[DFT (PBEsol)] orthorhombic Ga₂InP₂As (Imm2), -2.4% uniaxial strain along [100], other dimensions held: calculated smallest direct gap = 0.678 eV
[HSE06@PBE] GeSi2 (C2/m), -1.5% uniaxial strain along [100]: calculated smallest direct gap = 0.897 eV